Computed values

Compound & Case & Theory & Remark & Result \\
\hline
GaN(10$\bar{1}$0) surface, no adsorbates or surface termination groups & reaction H2 → H* + H* (dissociative adsorption), 0.99 nm² surface cell & rev-vdW-DF2//r2SCAN+rVV10 & not checked against measurements & adsorption energy before reaction (negative if bound) -0.12 eV; E(product) − E(separated reactants) -1.30 eV; ΔE$_{rxn}$ from the separated reactants to the product, at the most favourable site found -1.75 eV \\
α-cristobalite SiO2(101) with 4.9 single silanols per nm² & etch step (*CH2)SiF(CH3)2 + H2O(g) → *CH3 + SiF(CH3)2(OH)(g) (H2O breaking the last Si-C back bond), 1.63 nm² cell & RPBE//r2SCAN+rVV10 & not checked against measurements & reactant adsorption energy (negative if bound) -0.31 eV; reaction energy from separated reactants to separated products -1.02 eV; energy of reaction for the most favourable site examined, with reactants and products at infinite separation -1.06 eV; energy of the adsorbed products relative to the separated reactants -0.99 eV; desorption energy of the gas-phase product -0.04 eV \\
hydroxylated α-Al2O3(0001), with 15.3 bridging OH per nm² & reaction O-AlMe(OiPr)* + O3 → O-Al(OiPr)(CH2-OOOH)* (oxidant's insertion; following O-H* + AlMe2(OiPr) → O-AlMe(OiPr)* + CH4; the grafted Al is bonded to one O and one OH of the surface), 1.37 nm² cell & RPBE//r2SCAN+rVV10 & not checked against measurements; an electron probably moves on adsorption; its electronic state is in doubt; the surface has already gained unpaired spins & adsorption energy before reaction (negative if bound) -0.10 eV \\
H/InN(000$\bar{1}$) & reaction H(g) + H* → H2(g) (abstraction by a radical) at a surface N atom, θ_H = 0.75 ML, cell area 1.30 nm² & HSE06-D3(BJ)//r2SCAN+rVV10 & not checked against measurements & adsorption energy before reaction (negative if bound) -0.01 eV; reaction energy from separated reactants to separated products 0.26 eV; reaction energy ΔE, separated reactants → adsorbed products (before desorption) 0.17 eV; desorption energy of the gaseous product 0.09 eV \\
Ge(100) (2×1) surface with two H per dimer, one on each dimer atom & reaction Ge-H* + SiH2(NEt2)2 → Ge-SiH2(NEt2)* + HNEt2 (ligand exchange on a hydrogen-ended surface), 1.28 nm² surface cell & RPBE//r2SCAN+rVV10 & not checked against measurements & adsorption energy before reaction (negative if bound) 0.57 eV; reaction energy from separated reactants to separated products 0.09 eV; reaction energy ΔE, separated reactants → adsorbed products (before desorption) 0.47 eV; desorption energy of the gaseous product -0.38 eV \\
β-Si3N4(0001) with 6.0 NH2 and 6.0 NH per nm² & reaction N-SiHCl2* + NH2 → N-SiCl2* + NH3 (hydrogen abstraction by a radical; following N-H* + SiHCl3 → N-SiHCl2* + HCl; the grafted Si is bonded to one NH of the surface), 1.50 nm² cell & HSE06-D3(BJ)//r2SCAN+rVV10 & not checked against measurements; no other adsorption site was searched & reactant adsorption energy (negative if bound) -0.23 eV \\
(100) surface of Si$_{0.5}$Ge$_{0.5}$ in the 2×1 reconstruction with one Cl at each end of every dimer & etch step Cl2(g) → Cl (held as an anion, near the surface but with no covalent bond to it) + Cl (on a further Ge and a further Si), with the surface's Ge-Si parted (the first reaction of Cl2 near the Si-Ge back bond of (*Ge)2(*GeCl)SiCl), near the site: one Ge that starts bonded to Si at 2.38, Ge at 2.44, Ge at 2.44 and Ge at 2.45 Å, 1.22 nm² cell & rev-vdW-DF2//r2SCAN+rVV10 & not checked against measurements; one random arrangement of the alloy & reactant adsorption energy (negative if bound) -0.22 eV; energy change on forming the product from the separated reactants -0.35 eV \\
clean (110) face of InSb & reaction AsH2C(CH3)3(g) → AsHC(CH3)3* + H* (dissociative adsorption; AsHC(CH3)3 goes to the In atom and H to the Sb atom) at two bonded surface atoms (bare In and bare Sb), 1.80 nm² surface cell & rev-vdW-DF2//r2SCAN+rVV10 & not checked against measurements & adsorption energy before reaction (negative if bound) -0.72 eV; E(product) − E(separated reactants) -0.45 eV \\
3C-SiC(001)-2×1:H & reaction Al(CH3)3(g) + H* → Al(CH3)2* + CH4(g) (exchange with a surface group; the two bonds swap partners) at a surface Si atom, 1.52 nm² surface cell & RPBE//r2SCAN+rVV10 & not checked against measurements & adsorption energy before reaction (negative if bound) 0.27 eV; reaction energy from separated reactants to separated products -0.12 eV; reaction energy ΔE, separated reactants → adsorbed products (before desorption) -0.02 eV; desorption energy of the gaseous product -0.10 eV \\
Si(100)-p(2×2) buckled-dimer surface, adsorbate-free & reaction SiH(NMe2)3 → SiH(NMe2)2* + NMe2* (dissociative adsorption), 1.18 nm² supercell & RPBE//r2SCAN+rVV10 & not checked against measurements & reactant adsorption energy (negative if bound) 0.00 eV; reaction energy from separated reactants to product at the most stable site found -1.29 eV \\
ZnF$_2$(110) & ligand transfer F* + Zn(CH3)2 → CH3* + ZnF(CH3), which hands CH3 to a top Zn atom (originally bonded to 5 F), 1.65 nm² surface cell & ωB97M-V//r2SCAN+rVV10 & not checked against measurements & adsorption energy before reaction (negative if bound) -0.75 eV; reaction energy from the separated reactants to the separated products 1.21 eV; reaction energy before product desorption, relative to the separated reactants -0.69 eV; product desorption energy 1.90 eV; overall reaction energy for the lowest-energy surface structure found, separated reactants to separated products 1.00 eV \\
bare (111)B face of InAs reconstructed with 2×2 periodicity & reaction Sb(CH3)3(g) → Sb(CH3)2* + CH3* (dissociative adsorption) at two atoms of one trimer (bare As and bare As), 1.92 nm² surface cell & HSE06-D3(BJ)//r2SCAN+rVV10 & not checked against measurements & adsorption energy before reaction (negative if bound) -0.86 eV; ΔE$_{rxn}$ from the separated reactants to the product, at the most favourable site found -1.08 eV \\
GaAs(110) surface, no adsorbates or surface termination groups & reaction H2S → SH* + H* (dissociative adsorption), 1.35 nm² surface cell & RPBE//r2SCAN+rVV10 & not checked against measurements & adsorption energy before reaction (negative if bound) -0.24 eV; E(product) − E(separated reactants) -0.32 eV \\
uncovered rutile TiO$_2$(110) & reaction H2O → OH* + H* (dissociative adsorption), 1.15 nm² surface cell & rev-vdW-DF2//r2SCAN+rVV10 & not checked against measurements; sensitive to the slab's thickness & adsorption energy before reaction (negative if bound) -0.97 eV; E(product) − E(separated reactants) -1.05 eV \\
hydroxylated wurtzite ZnO(0001), with 5.6 bridging OH per nm² & reaction OH* + NH3 → NH2* + H2O (surface group's replacement), 1.08 nm² cell & HSE06-D3(BJ)//r2SCAN+rVV10 & not checked against measurements; the polar slab has an unscreened field & adsorption energy before reaction (negative if bound) -1.18 eV \\
LaF3(0001) & ligand transfer F* + Al(CH3)3 → CH3* + AlF(CH3)2, which hands CH3 to a top La atom (originally bonded to 9 F; already with 1 CH3 in place of as many F), 1.33 nm² cell & HSE06-D3(BJ)//r2SCAN+rVV10 & not checked against measurements & adsorption energy before reaction (negative if bound) -1.57 eV; reaction energy before product desorption, relative to the separated reactants -0.30 eV \\
θ-TaN(0001), with a full layer of NH in the places of the next N & reaction N-H* + Ta(NtBu)(NEtMe)3 → N-Ta(NtBu)(NEtMe)2* + HNEtMe (first ligand exchange), 0.89 nm² surface cell & rev-vdW-DF2//r2SCAN+rVV10 & not checked against measurements; its electronic state is in doubt & adsorption energy before reaction (negative if bound) -1.11 eV; reaction energy from separated reactants to separated products -0.14 eV; energy of reaction from isolated reactants to isolated products, at the best site identified -1.04 eV; reaction energy ΔE, separated reactants → adsorbed products (before desorption) -0.01 eV \\
hydroxylated rutile SnO$_2$(110) with terminal OH at 4.7 nm⁻² and bridging OH at 4.7 nm⁻² & reaction O-H* + SnBr4 → O-SnBr3* + HBr (first ligand exchange), 1.29 nm² surface cell & rev-vdW-DF2//r2SCAN+rVV10 & not checked against measurements; sensitive to the slab's thickness & adsorption energy before reaction (negative if bound) -0.42 eV; reaction energy from separated reactants to separated products 0.37 eV; reaction energy ΔE, separated reactants → adsorbed products (before desorption) 0.12 eV; desorption energy of the gaseous product 0.25 eV \\
ScF$_3$(100) at its fivefold site & ligand transfer F* + AlCl2(CH3) → Cl* + AlFCl(CH3), which hands Cl to a top Sc atom (originally bonded to 5 F), 1.62 nm² surface cell & RPBE//r2SCAN+rVV10 & not checked against measurements & adsorption energy before reaction (negative if bound) -1.26 eV; reaction energy from the separated reactants to the separated products 0.10 eV \\
bare monoclinic HfO2(001) & etch step *HfF + HF(g) → *HfF-F + H (on 1 O), where F is shared with Hf (HF splitting its H-F bond; once the site has reacted with 1 HF), 1.06 nm² cell & r2SCAN+rVV10 & not checked against measurements; the surface is metastable, as it has a lower form & adsorption energy before reaction (negative if bound) -0.36 eV; energy of the product relative to the separated reactants -2.65 eV \\
clean AlAs(001) c(4×4)β & reaction Al(CH3)3(g) → Al(CH3)2* + CH3* (dissociative adsorption) at the two atoms of one dimer (bare As and bare As), dimer in the middle of its block, 1.28 nm² surface cell & rev-vdW-DF2//r2SCAN+rVV10 & not checked against measurements & reactant adsorption energy (negative if bound) -0.57 eV; E(product) − E(separated reactants) -0.94 eV \\
LiF(100) & ligand transfer F* + SiF3Cl → Cl* + SiF4, which hands Cl to a top Li atom (originally bonded to 5 F), 1.18 nm² surface cell & RPBE//r2SCAN+rVV10 & not checked against measurements & adsorption energy before reaction (negative if bound) 0.48 eV; reaction energy from the separated reactants to the separated products -0.02 eV; reaction energy before product desorption, relative to the separated reactants 0.25 eV; product desorption energy -0.27 eV \\
diamond (111) (H-terminated apart from the reacting site) & reaction H(g) + SiH2Cl* → SiH2* + HCl(g) (abstraction by a radical) at a surface C atom, neighbouring C capped by H, 0.88 nm² simulation cell & ωB97M-V//r2SCAN+rVV10 & not checked against measurements & adsorption energy before reaction (negative if bound) 0.03 eV; reaction energy from separated reactants to separated products 0.14 eV; reaction energy ΔE, separated reactants → adsorbed products (before desorption) -0.02 eV; desorption energy of the gaseous product 0.16 eV \\
AlN(10$\bar{1}$0) with adsorbed OH (one per top Al) and H (one per top N) & reaction O-H* + SiH3(NiPr2) → O-SiH3* + HNiPr2 (first ligand exchange), 0.93 nm² surface cell & r2SCAN+rVV10 & not checked against measurements & adsorption energy before reaction (negative if bound) -0.67 eV; reaction energy from separated reactants to separated products -0.80 eV; reaction energy ΔE, separated reactants → adsorbed products (before desorption) -1.46 eV; desorption energy of the gaseous product 0.65 eV \\